Computed values

Calculations on LaSc5Al4 (P4/mmm) with hybrid DFT (HSE06) yield a theoretical band gap of 0.0 eV.